## adsorbate-free α-Al2O3(0001), ordered monolayer of the thiol C11H24OS (R-SH → RS* + H*, R = 11-hydroxyundecyl, H* on a surface anion)
rev-vdW-DF2 results
remark: this kind of calculation missed its lab check
most favourable monolayer density in terms of energy per molecule (of 2.56, 3.41 and 5.11): 3.41 molecules/nm²

## the aqueous reaction CH3C(O)OOH + SiF3(GeH3) → CH3COOH + SiF3(OGeH3), undissociated molecules at 1 mol/L in pure water, no explicit solvent
ωB97M-V/SMD//B3LYP-D4 results
remark: checked against only a few measurements
reaction free energy at 25 °C: -471.3 kJ mol⁻¹
electronic energy of reaction: -478.1 kJ mol⁻¹

## manganese replacing molybdenum at a (112)[1-10] symmetrical tilt boundary in C11b MoSi2, with 1.22 solute atoms per square nanometre
PBEsol + Landauer transport results
remark: the same calculation in r2SCAN missed its lab check on pure metals' clean boundaries; the functionals differ widely on the added resistance; what a magnetic solute adds depends strongly on the functional; the functionals differ on the solute's moment; may not be converged; sensitive to the cell, as the crystal has few channels; its magnetic state is unsure
specific resistance of the spin-up channel: 29.6 fΩ m²
spin-down specific resistance: 29.6 fΩ m²

## dissociation of adsorbed RhCl into adsorbed Rh and adsorbed Cl on Si-terminated RhSi(011) with the MnP structure (b < a < c setting)
rev-vdW-DF2 results
rhodium-chlorine distance in the activated complex (bond being broken): 2.38 Å
magnitude of the TS imaginary frequency with the slab atoms held fixed: 53 cm^-1
transition-state net Bader charge of the adsorbate: -0.88 e
ZPE difference between transition state and initial state: -0.01 eV